DFT results

RuP (space group Pnma); r²SCAN; magnetic moment: 0.00 μB per atom
La3Y2 (space group R-3m); r²SCAN; magnetic moment: 0.15 μB per atom
LaMnAl<sub>3</sub> (space group Pm-3m); r²SCAN; magnetic moment: 0.00 μB per atom
poitevinite (CuSO<sub>4</sub>·H<sub>2</sub>O); r2SCAN+rVV10; magnetic moment: 0.00 μB per atom
CrAmTeO6 (space group P-31c); r2SCAN+U; magnetic moment: 0.00 μB per atom
Zr2V4Fe3C3 (space group C2/c); r²SCAN; magnetic moment: 0.00 μB per atom
KPuTeS (space group R3m); r2SCAN+rVV10; magnetic moment: 1.25 μB per atom
RbFe2Se3 (space group Cmcm); r2SCAN+rVV10; magnetic moment: 0.00 μB per atom
LiAmW<sub>2</sub>O<sub>8</sub> (space group P2/c); r²SCAN; magnetic moment: 0.50 μB per atom
Rh4PdPt2 (space group R-3m); r²SCAN; magnetic moment: 0.15 μB per atom
LiEuYS3 (space group C2/m); r²SCAN; magnetic moment: 0.00 μB per atom
Fe<sub>2</sub>NiGe<sub>2</sub> (space group Pmma); r²SCAN; magnetic moment: 0.00 μB per atom
Cr<sub>3</sub>MnAl<sub>2</sub> (space group P4mm); r²SCAN; magnetic moment: 0.11 μB per atom
Co<sub>2</sub>NiGa<sub>3</sub> (space group P4/mmm); r²SCAN; magnetic moment: 0.00 μB per atom
CaNpO<sub>4</sub> (space group C2/m); r²SCAN; magnetic moment: 0.17 μB per atom
Na<sub>3</sub>CdF<sub>6</sub> (space group R-3); r²SCAN; magnetic moment: 0.10 μB per atom